Calculated properties

Formula & Space group & Case & Theory & Remark & Result \\
\hline
complex of Cl_S and an adjacent in-plane V_S in a free-standing 2H-phase MoS2 monolayer & - & - & HSE06 & such values missed their lab check & charge-state transition level (+1/0) referenced to the VBM 0.79 eV; charge-state transition level (+1/0) under the CBM 1.43 eV; (+1/0) transition level referenced to vacuum -5.58 eV; charge-state transition level (0/-1) referenced to the VBM 1.92 eV; charge-state transition level (0/-1) under the CBM 0.30 eV; (0/-1) transition level referenced to vacuum -4.46 eV \\
amorphous Al2O3 with 7.2 OH per nm² & - & reacted SiMeCl3 (split into CH3Cl2Si (on O) and Cl (with no bond to the surface)), coverage 0.90 per nm² & r2SCAN on r2SCAN+rVV10 geometries & one small patch, and a learned potential made the glass; the surface is metastable, as it has a lower form; other products may be lower & ΔE_vac relative to the adsorbate-free surface 0.34 eV \\
F adatom on a freestanding h-BN monolayer & - & - & r2SCAN+rVV10 & such values missed their lab check & charge-state transition level (0/-1) referenced to the VBM 1.09 eV; (0/-1) transition level referenced to vacuum -4.95 eV \\
bare W(110) & - & (cyclopentadienyl)tris(dimethylamido)hafnium adsorbed on a full inhibitor layer of 2,2,6,6-tetramethyl-3,5-heptanedione (enol) (bound by Hthd → C11H19O2* + ½ H2; 1.3 per nm²), less one molecule per cell,, 1.48 nm² cell & optB88-vdW//r2SCAN+rVV10 & not checked against measurements & energy of molecular adsorption, with negative values meaning bound -2.28 eV \\
cleavage of the Mo(N2)–CO bond in gas-phase Mo(CO)(N2) & - & - & ωB97M-V//ωB97X-D3(BJ) & not checked against measurements; a ground state's spin is unsure; a ligand is only loosely held, with no true bond & bond dissociation energy at 0 K 0.96 eV \\
initially adsorbate-free TiN(100) slab with O added at an areal density of 1.4 nm⁻² & - & recoil ejection of TiO from the surface, COM kick to TiO along the outward normal, E_recoil = 7.891 eV, 5 Ti-N bonds to slab, group's Ti at depth 1.66 Å from topmost atom, A_cell = 0.71 nm², T = 0 K, one run & r2SCAN molecular dynamics & - & pull-back force on TiO at 167.54 fs 0.31 eV/Å \\
aqueous cleavage of the Zn-O bond of Zn(OH)(H2O)2-OZn(OH)(H2O)2 (a cluster model of an oxide of In, Ga, Zn or Sn, such as IGZO or ITO) by acid hydrolysis with H3O⁺ & - & microsolvated by 3 additional H2O, c(etchant) = 1 mol/L, bond hydrolysis & PBE0-D3(BJ)/SMD//B3LYP-D4 & this method missed its lab check; a structure keeps a stray imaginary mode; the metal has fewer neighbors than in many solids, so may react far more easily than its film; the metal may hold too few waters; ωB97M-V's barriers on metals are below measured ones; forms with a further bridge, which can be much lower, were left out & Δ‡G at 25 °C (greatest increase from the reactants or any preceding local minimum) 29.2 kJ/mol; log10 of the Eyring rate constant per bond (s⁻¹) at 25 °C and 1 M etchant 7.7 \\
clean Ge(001)-(2×1) with its surface layer replaced by Sb & - & reaction 2 Sb (top layer) → Sb2(g) + a dimer vacancy (desorption of a group V dimer) at the two atoms of one dimer (bare Sb and bare Sb), 2.56 nm² surface cell & r2SCAN+rVV10 & not checked against measurements; for the first to leave a perfect terrace; no saddle was found & forward reaction barrier, Ea,fwd 5.18 eV \\
interstitial O in amorphous In-Ga-Zn oxide (In:Ga:Zn = 1:4:1) & - & at a site where it rests at charge 0 as a peroxide ion, with O bonded to Ga at 1.95 Å, Ga at 2.09 Å, and O bonded to Ga at 1.92 Å, Ga at 1.96 Å & HISS & a learned potential made the glass; not checked against measurements, and a related check on crystals missed; a single hole may be bound too weakly; one site in one model & charge-state transition level (0/-1) under the CBM 1.94 eV; charge-state transition level (-1/-2) under the CBM 2.07 eV; charge-state transition level (0/-1) referenced to the VBM 1.76 eV; charge-state transition level (-1/-2) referenced to the VBM 1.63 eV \\
wurtzite zinc oxide & - & Pt_Zn defect, charge +2, spin 1, about C3v symmetry, nucleus: O with 1 Pt at 2.01 Å and 3 Zn at 2.02 to 2.07 Å, 2.01 Å from the atom with the most spin, mean of 3 alike & r2SCAN on HSE06 geometries & the ground state is unsure; in a test radical the isotropic part was over 25% off the all-electron value & ¹⁷O isotropic hyperfine coupling constant -35.8 MHz; ¹⁷O anisotropic HFCC A_aniso (A∥ = A_iso + 2A_aniso) 11.2 MHz \\
amorphous Si2N2O surface bearing 1.7 NH2 groups, 3.4 OH groups and 3.4 NH groups per square nanometer & - & etch step (*NH)2(*O)SiF + HF(g) + HF(g) → (*NH)(*O)SiF2 + *NH2 + HF(g) (HF breaking the Si-N back bond, with a second HF as the proton's relay), initial-state bond distances at the Si site: 1.59 Å to F, 1.64 Å to O, 1.69 and 1.71 Å to N, with the 1.71 Å bond breaking, surface cell of 1.18 nm² & HSE06-D3(BJ)//r2SCAN+rVV10 & its edge-sharing tetrahedra may be unusually reactive; one patch of a glass that a learned potential made; one site of one small amorphous model; the surface is metastable, as it has a lower form & calculated electronic gap of the thin product slab (surface states included, no gas-phase products present) 5.14 eV; vacuum-referenced energy of the slab's highest occupied state after reaction and desorption of any volatile product -6.17 eV; slab LUMO energy vs. vacuum after reaction, with any gas-phase product removed -1.03 eV \\
ZrO2:Ge (Pca2₁, Ge on 6.25% of cation sites) & - & (111)-oriented film, ε = -2% (biaxial), one Zr30Ge2O64 special quasirandom structure, monodomain, x1 along the long cell axis, x3 along P referenced to fluorite & LDA & not checked against measurements & piezoelectric modulus e33 -3.10 C/m2; piezoelectric modulus e31 -1.89 C/m2; piezoelectric modulus e32 -2.85 C/m2; piezoelectric modulus e15 -0.26 C/m2; piezoelectric modulus e24 1.07 C/m2 \\
an isolated pair of neutral Be and Sr atoms & - & lowest electronic state found, relative to the separate atoms & scalar-relativistic r2SCAN & not checked against measurements & interaction energy at a separation of 0.8 Å 94.64 eV; interaction energy at a separation of 0.9 Å 63.29 eV; interaction energy at a separation of 1 Å 42.40 eV; interaction energy at a separation of 1.1 Å 28.57 eV; interaction energy at a separation of 1.2 Å 19.54 eV; interaction energy at a separation of 1.3 Å 13.67 eV \\
Y-doped wurtzite Al0.67Sc0.33N with Y on 2.08% of cation sites & - & 0 GPa, Al31Sc16YN48 quasirandom supercell, single configuration & PBEsol & the same calculation in r2SCAN+rVV10 missed its lab check & high-frequency dielectric constant perpendicular to the c axis 5.48; electronic dielectric constant along [0001] 5.77 \\
reaction CoCl2(g) + SiH4(g) → Co(SiH3)Cl(g) + HCl(g) & - & - & transition-state theory with Eckart tunneling on r2SCAN-D4//ωB97X-D3(BJ) & not checked against measurements & log10 k at 100 °C (high-pressure limit, k in cm³ molecule⁻¹ s⁻¹) -29.2; log10 k at 200 °C (high-pressure limit, k in cm³ molecule⁻¹ s⁻¹) -24.7; log10 k at 300 °C (high-pressure limit, k in cm³ molecule⁻¹ s⁻¹) -21.9; log10 k at 400 °C (high-pressure limit, k in cm³ molecule⁻¹ s⁻¹) -19.9 \\
amorphous Ga2O3 & - & O atom (neighbours Ga at 1.81 Å (which has 4 O), Ga at 1.84 Å (5 O), Ga at 1.90 Å (5 O)), defect-free, quenched sample 1, 1 eV broadening, energy scale calibrated to ZnO's measured peak & r2SCAN with a full core hole & not checked against measurements; a learned potential made the glass & O K-edge XANES peak height (absolute cross section, peak 1 of 2) 1.41 Mb; absolute height of the 2nd of 2 peaks in the oxygen K-edge absorption spectrum 0.72 Mb \\
gaseous NiOCl⁺ & - & rearranged, cation of: chlorooxonickel & ωB97M-V//ωB97X-D3(BJ) & spin-contaminated; lacks the spin-orbit correction & lowest-energy spin multiplicity 1 \\
aqueous half-reaction [CrO3Cl]⁻ + 2 H2O + 3 H⁺ + 3 e⁻ ⇌ [CrCl(OH)3(H2O)2]⁻ & - & - & ωB97M-V/SMD//B3LYP-D4 with 12 explicit outer waters & the method's mean absolute error on like measurements is 0.19 V & standard electrode potential relative to the standard hydrogen electrode (SHE) 1.50 V \\
the gas-phase dissociative ionization e⁻ + C2H5 → CH3 + CH2⁺ + 2 e⁻ & - & parent molecule: ethyl radical & PBE0-D3(BJ)//ωB97X-D3(BJ) & not checked against measurements & thermodynamic threshold energy at 0 K 14.73 eV \\
gas-phase dissociative electron attachment e⁻ + SiCpH3 → SiCpH2⁻ (rearranged) + H & - & - & r2SCAN-D4//ωB97X-D3(BJ) & not checked against measurements & thermodynamic threshold energy at 0 K 2.21 eV \\
wurtzite Al0.75Sc0.25N with 8.33% of the anions replaced by P & - & 0 GPa, Al36Sc12P4N44 quasirandom supercell, single configuration, one polar domain & HSE06 & not checked against measurements & elastic stiffness C11 311 GPa; elastic stiffness C12 148 GPa; elastic stiffness C13 111 GPa; elastic stiffness C33 246 GPa; elastic stiffness C44 99 GPa \\
SiH4 on an a-Si3N4 slab with 4.3 F and 4.3 NH groups per nm² & - & coverage 0.86 × 10¹⁴ cm⁻², molecular state & HSE06-D3//r2SCAN+rVV10 & not checked against measurements; one small patch, and a learned potential made the glass; the surface is metastable, as it has a lower form & adsorption energy (negative if bound) -0.37 eV \\
clean Ge(001) 2×1 & - & reaction SnH4(g) → SnH3* + H* (dissociative adsorption) at neighbouring atoms of two dimers in one row (bare Ge and bare Ge), 2.56 nm² surface cell & rev-vdW-DF2//r2SCAN+rVV10 & not checked against measurements & reactant adsorption energy (negative if bound) -0.41 eV; reaction energy ΔE, separated reactants → product -1.35 eV \\
a-In–Ga–Zn–O with cation ratio In:Ga:Zn = 1:1:4 & - & Zn atom (bonded to 4 O; 2.79 Å from the defect) at an O vacancy (charge +2; the missing O was bonded to 4 Zn; nearest metals Zn at 2.0 Å, Zn at 2.1 Å, Zn at 2.2 Å, Zn at 2.8 Å and Zn at 3.3 Å) & HSE06 on r2SCAN geometries & such values missed their lab check; a learned potential made the glass & QCC C_Q for Zn-67 17.4 MHz \\
non-crystalline HfO2 with 6.7 surface OH groups per square nanometer & - & reaction O-H* + HfCp2Cl2 → O-Hf(C5H5)Cl2* + CpH (HfCp2Cl2 = dichlorobis(cyclopentadienyl)hafnium) at a full inhibitor layer of butanethiol (bound by BuSH + OH* → C4H9S* + H2O; 3.3 per nm²), less one molecule per cell,, 1.19 nm² supercell & optB88-vdW//r2SCAN+rVV10 & not checked against measurements; from a constrained structure, not a true saddle; one patch of a glass that a learned potential made & TS energy relative to separated reactants 0.14 eV; energy barrier with respect to the adsorbed state 1.21 eV; inhibitor-induced shift in transition-state energy (inhibited minus uninhibited surface, each at its best site) 0.87 eV \\
ordered In0.125Al0.875N & Cm & Ti_Al defect, ordered-alloy cell, site 4b, N coordination number 4, mean interatomic distance to these N atoms 1.90 Å & DD-RSH-CAM & this method missed its lab check on levels & zero-phonon line (ZPL) for hole capture at q = 0 3.57 eV; reorganization energy for hole capture by the q = 0 defect 0.89 eV; average vibrational quantum for hole capture by a center of charge 0 85 meV; lower bound to the Huang-Rhys S factor for hole capture at a centre in charge state 0 10.5; classical hole capture barrier (q = 0) 2.02 eV; Eem (radiative h⁺ capture, initial charge 0) 2.68 eV \\
Mg2Ir5GeB2 & P4/mbm & r2SCAN-optimized geometry & r2SCAN + spin-orbit coupling + Boltzmann transport with a constant relaxation time & the same calculation in r2SCAN missed its lab check on Hall coefficients for a constant mean free path; a component's sign depends on the scattering that is assumed; so anisotropic that a polycrystal's value can lie far from the mean & ordinary low-field Hall coefficient RH for B ∥ a at 295 K (negative for electrons) 3.11 ×10⁻¹⁰ m³/C; low-field ordinary Hall coefficient RH at 295 K for B ∥ c 12.8 ×10⁻¹⁰ m³/C; 295 K ordinary Hall coeff. (low field, avg. over directions, − for electrons, + for holes) 6.33 ×10⁻¹⁰ m³/C \\
platinum & Fm-3m & Cl_i defect, most favorable position, Cl 4-fold coordinated by Pt, with respect to Cl in gaseous Cl2 & r2SCAN+rVV10 on rescaled r2SCAN geometries & not checked against measurements; run without spin, though r2SCAN would give the crystal moments; the small cell strains the interstitial, raising its energy & solution energy without ZPE correction 5.25 eV; solution energy with zero-point vibrational energy (ZPVE) evaluated at the r2SCAN level 5.31 eV \\
non-crystalline SiO2 with 4.1 surface OH groups per square nanometer & - & reaction O-H* + Ru(EtCp)2 → O-Ru(EtCp)* + EtCpH (Ru(EtCp)2 = bis(ethylcyclopentadienyl)ruthenium) at a full inhibitor layer of benzotriazole (bound by benzotriazole + OH* → C6H4N3* + H2O; 2.1 per nm²), 1.45 nm² supercell & r2SCAN+rVV10 & an unconfirmed saddle; one patch of a glass that a learned potential made; the slab has a lower form & H–C distance between the reacting atoms in the transition state 1.36 Å; Ru–O distance between the reacting atoms in the transition state 2.20 Å; O–H distance between the reacting atoms in the transition state 1.24 Å; reacting Ru-C distance at the transition state, shortest of 5 2.18 Å; TS Ru–C distance (reacting, longest of 5) 3.04 Å \\
amorphous In-Ga oxide (In:Ga = 3:1) & - & 11 O atoms (those within 4 Å of the defect) at interstitial H (charge -1; as H on metal; nearest metals In at 1.8 Å, In at 2.0 Å, Ga at 2.8 Å, In at 3.0 Å and Ga at 3.1 Å) & r2SCAN & not checked against measurements; a learned potential made the glass; usually not the lowest form at this charge; without the cell's charged background, about 0.2 eV higher per unit of positive charge & average initial-state O 1s BE shift vs. the same atoms in the defect-free cell -0.15 eV \\
elementary step Al(CH3)2Cl* → Al(CH3)Cl* + CH3* over the Al termination of θ-CuAl2(001) in the presence of 2.2 preadsorbed acac ligands per nm² & - & 1.83 nm² cell, acac: acetylacetonate & optB88-vdW//rev-vdW-DF2 & the same calculation in rev-vdW-DF2 missed its lab check on clean surfaces' barriers; the layer has a lower arrangement that the search missed; the surface itself rearranges; it binds differently on the clean surface; the clean surface's cell may differ in width & TS energy shift, covered minus clean surface, gas-referenced 0.12 eV \\
bare Ru(0001) & - & O atom (bonded to 3 Ru of the surface) of the adsorbed product of the step OMe* → O* + CH3* (earlier: OMe is adsorbed alone), coverage 0.99 per nm² & RPBE ΔSCF on r2SCAN+rVV10 geometries & the product may have lower forms & O 1s core-level binding energy relative to EF (calibrated against one experimental peak) 530.45 eV \\